- amorphous SiO2 with 4.1 OH per nm², etch step (*O)2SiF(OH) + HCl(g) → (*O)SiClF(OH) + *OH (HCl breaking the Si-O back bond), at a site where one Si atom starts bonded to F at 1.59, O at 1.59, O at 1.61, O at 1.63 Å, 1.45 nm² cell: HSE06-D3(BJ)//r2SCAN+rVV10 (remark: not checked against measurements; one patch of a glass that a learned potential made; one site of one small amorphous model; the reference surface relaxed to a lower form; the surface is metastable, as it has a lower form) adsorption energy of the unreacted molecule (negative = exothermic) -0.49 eV, reaction energy with the separated reactants as the zero of energy 0.35 eV, reaction energy relative to the separated reactants, at the most favorable site found -0.13 eV
- amorphous HfO2 with 6.7 OH per nm², reaction O-H* + Ta(NMe2)5 → O-Ta(NMe2)4* + HNMe2 (Ta(NMe2)5 = pentakis(dimethylamido)tantalum), 1.19 nm² cell: ωB97M-V//r2SCAN+rVV10 (remark: not checked against measurements; one patch of a glass that a learned potential made) ΔE, separated reactants → adsorbed products -1.61 eV, reaction energy from the separated reactants to the separated products -0.71 eV, net reaction energy with reactants and products at infinite separation and the surface annealed -1.62 eV, desorption energy of the gaseous by-product 0.90 eV
- Cu monomer at an A step (square microfacet) on Rh(111): transition-state theory on PBEsol (remark: the same calculation in r2SCAN+rVV10 missed its lab check on barriers) ledge-diffusion hop rate per path along the step bottom at 25 °C 7600 s⁻¹, ledge-diffusion hop rate per path along the step bottom at 100 °C 450000 s⁻¹, ledge-diffusion hop rate per path along the step bottom at 250 °C 4.7e+07 s⁻¹, ledge-diffusion hop rate per path along the step bottom at 400 °C 6.3e+08 s⁻¹
- the gas-phase reaction Mg(NiPr2)2 → Mg(NiPr2) + NiPr2: CCSD(T)//PBE0-D3(BJ) (remark: not checked against measurements) BDE_298 312.2 kJ/mol
- gas-phase dissociative ionization e⁻ + WCl5(PMe3) → WCl4(PMe3) + Cl⁺ + 2 e⁻: B2GP-PLYP-D3(BJ)//ωB97X-D3(BJ) (remark: not checked against measurements) thermochemical threshold at 0 K 15.69 eV
- reaction of [Bi(HO₂)₂(H₂O)₄]⁺ with HO₂⁻ in water yielding dissolved [Bi(HO₂)₂(H₂O₂)(OH)(H₂O)] plus 2 H₂O, ligand, in any protonation state: peroxide: r2SCAN-D4/SMD//B3LYP-D4 with 12 explicit outer waters (remark: the same calculation in ωB97M-V/SMD missed its lab check; the method's mean absolute error on like measurements is 1.9 log units) log10 K_assoc at T = 25 °C 5.9
- Si2N2O (Cmc21), vacancy of N next to a vacancy of Si, in its lowest form at each charge: HSE06 (remark: the supercell may bias an open shell's anisotropy; not checked against measurements) ΔE^f (q = 0, hydrostatic, ΔV/V_0 = -1.5%) -229 meV, ΔE^f (q = 0, hydrostatic, ΔV/V_0 = +1.5%) 222 meV, formation enthalpy change of the defect in charge state 0 with -2% equibiaxial strain in the (001) plane 8 meV, formation enthalpy change of the defect in charge state 0 with +2% equibiaxial strain in the (001) plane -165 meV, strain-induced shift in formation energy for charge state q = 0, uniaxial stress along [100], ε = -1% 65 meV, strain-induced shift in formation energy for charge state q = 0, uniaxial stress along [100], ε = +1% -88 meV
- low-density amorphous structure of InGaZnO₄ at 5.53 grams per cubic centimetre, In atom (bonded to 5 O; 2.61 Å from the defect) at interstitial H (charge +1; as a hydroxyl; nearest metals Zn at 2.5 Å, In at 2.6 Å, Zn at 2.6 Å, Ga at 2.7 Å and Zn at 2.9 Å): r2SCAN (remark: such values missed their lab check, which had only other elements; a learned potential made the glass; the structure isn't a minimum in HSE06; includes a lasting rearrangement of the glass) ¹¹⁵In C_Q 171 MHz, quadrupolar asymmetry 0.63
- gaseous RuMeF⁻, anion of: fluoro(methyl)ruthenium: ωB97M-V//ωB97X-D3(BJ) (remark: a structure keeps a stray imaginary mode) lowest-energy spin multiplicity 4
- rutile germania, Alᵢ migration, path: the lowest for long-range travel along one line, charge +3: PBEsol (remark: not checked against measurements) one third of the trace of the saddle's elastic dipole less the ground state's orientation average (positive if expansive) 2.5 eV
- neutral Zr atom interacting with a neutral Tc atom in vacuum, lowest-lying state found, measured from the free-atom dissociation limit: scalar-relativistic PBE0 (remark: not checked against measurements) interaction energy ΔE_int at 1.3 Å 33.93 eV, interaction energy ΔE_int at 1.4 Å 17.29 eV, interaction energy ΔE_int at 1.5 Å 7.208 eV, interaction energy ΔE_int at 1.6 Å 1.344 eV, interaction energy ΔE_int at 1.8 Å -3.272 eV, interaction energy ΔE_int at 2 Å -4.164 eV
- reactant-side complex (gas-phase ligand exchange, NbBr₅ + Al(CH₃)₃ → Nb(CH₃)Br₄ + Al(CH₃)₂Br), spin-zero state: ωB97X-D3(BJ) Nb–Br distance (bond broken in the reaction) 2.52 Å, MBO of the Nb–Br bond that breaks in the reaction 0.94, Al–C distance (bond broken in the reaction) 1.97 Å, MBO of the Al–C bond that breaks in the reaction 1.06, r(Nb–C) for the bond made in the reaction 4.21 Å, niobium-carbon bond order from Mayer analysis for the bond that the reaction forms 0.00
- SiBr3 adsorbed on Si-terminated ZrSi2(021) (axes c < a < b): r2SCAN+rVV10//rev-vdW-DF2 (remark: the same calculation in rev-vdW-DF2 missed its lab check) E_f [HBr(g)/SiH₄(g)/H₂(g) reference] -3.73 eV
- gaseous Sn(tBu), name: (tert-butyl)tin: ωB97X-D3(BJ) distance from central Sn to ligand C 2.198 Å
- interstitial H in amorphous In-Zn oxide (In:Zn = 1:2), 156-atom sample no. 1: HISS + transition-state theory with r2SCAN prefactors (remark: a learned potential made the glass; the activation energy is too high, to judge by measurements) activation energy of the defect's diffusivity at charge +1, 100 to 400 °C 1.19 eV, common logarithm of the pre-exponential diffusion constant D₀ in cm² s⁻¹, charge state +1, 100 to 400 °C -1.2
- PH(a) → H(a) + P(a) dissociation step on the Al/Ni-terminated NiAl(110) facet: r2SCAN+rVV10//rev-vdW-DF2 (remark: the same calculation in rev-vdW-DF2 missed its lab check) intrinsic activation energy of the surface step, from the adsorbed reactant 0.38 eV